Calculated properties

InSb (Pmmn), -2.25% uniaxial strain along [100]
functional: LAK
theoretical band gap: 0.00 eV
experiment: unstrained InSb (sphalerite, F-43m): band gap 0.18 eV (at Γ)